crystal; system; theory; remark; adsorption energy, negative when adsorption is favourable [eV]
H2O2/hydroxylated bixbyite Y2O3(111), bridging OH density 3.1 nm⁻²; undissociated, 0.52 molecules/nm²; rev-vdW-DF2//r²SCAN+rVV10; "not checked against measurements; at best metastable, as a reacted form is lower in r2SCAN+rVV10; a bond of the surface opens"; -1.38
clean Si0.5Ge0.5(100)-p(2×2) with buckled dimers and adsorbed SiCl4; undissociated, 0.82 molecules/nm²; HSE06-D3//r²SCAN+rVV10; "the same calculation in r2SCAN+rVV10 missed its lab check; one random arrangement of the alloy; at best metastable, as a reacted form is lower in r2SCAN+rVV10"; -0.65
HfCl4 on InP(100)-(2×2) whose top layer is P dimers, each capped by one H; undissociated, 0.72 molecules/nm²; HSE06-D3//r²SCAN+rVV10; not checked against measurements; -1.55
ZnEt2 adsorbed on fluorinated bixbyite In2O3(111), with 3.4 bridging F per nm²; coverage 0.56 per nm², intact; rev-vdW-DF2//r²SCAN+rVV10; "not checked against measurements; at best metastable, as a reacted form is lower in r2SCAN+rVV10; a bond of the surface opens"; -0.75